Simulation summary

| Formula | Space group | Theory | Calculated band gap [eV] |
|---|---|---|---|
| As2 Mn1 V1 | P-3m1 | r2SCAN meta-GGA | 0.00 |
| Ba2 Hf1 O6 Pd1 | Fm-3m | HSE06 hybrid DFT | 2.89 |